Calculated properties

Nb2PdIn [Pmma] was studied in r2SCAN meta-GGA, where its Drude plasma frequency equals 4.76 eV, its Fermi velocity vF (rms) equals 5.58 ×10⁵ m/s, its bulk resistivity × electron mean free path equals 13.3 ×10⁻¹⁶ Ω m², its lowest Drude plasma frequency equals 3.41 eV, its maximum Drude plasma frequency equals 5.43 eV and its figure of merit ρλ along the optimal transport axis equals 9.64 ×10⁻¹⁶ Ω m².
Within r²SCAN+SOC, YAlO3 [Pnma] is found to have a VB split-off energy of 0.065 eV, a hole-band spin splitting of 0.00 meV, a valence-band spin-splitting coefficient α of 0.00 eV Å, a magnitude of the conduction-band spin splitting of 0.00 meV and a spin-splitting coefficient α for conduction electrons of 0.00 eV Å.